Calculated properties

Formula & Symmetry & Theory & Remark & Electron effective mass [m_e] \\
\hline
K$_3$ScBr$_6$ & C2/m, #12 & r2SCAN+D3(BJ)-ATM & doubtful & 3.13 \\
ScAlO3 & R-3 & r2SCAN+D3(BJ)-ATM & - & 2.66 \\
ordered KCd$_{0.5}$Zn$_{0.5}$P & P-6m2, #187 & TASK & - & 0.15 \\
Rb$_2$InScS$_4$ & P-3m1, #164 & WC & - & 0.91 \\
Bi$_4$TeSO$_{12}$ & C222, #21 & r2SCAN+D3(BJ)-ATM & - & 0.64 \\
LiGeNO & Pmmn, #59 & DFT-HSE06 & - & 0.33 \\
MgLiAgTiSe$_4$ & I-4, #82 & vdW-DF & doubtful & 0.87 \\
BaCa$_2$Bi$_2$ & P-3m1, #164 & DFT-r2SCAN & - & 0.52 \\
Hg3Mg4Se7 & R3 & SOGGA & - & 0.10 \\
Sr$_2$AlVO$_6$ & Fm-3m, #225 & DFT-PBEsol & - & 1.18 \\
SnAg2BeS4 & I-42m, #121 & MS1 & - & 0.18 \\
Rb$_2$NaRhI$_6$ & P-3m1, #164 & DFT-r2SCAN & doubtful & 0.85 \\
Ga2SeI4 & I4/mmm & DFT-r2SCAN & - & 0.39 \\
SrLuCuSe$_2$S & Cmc2$_1$, #36 & DFT-PBEsol & - & 0.63 \\
YInN$_2$ & I4$_1$/amd, #141 & MVS & - & 0.21 \\
ordered Hg$_{0.25}$Cd$_{0.75}$S$_{0.25}$Se$_{0.75}$ & Cm, #8 & TASK & - & 0.13 \\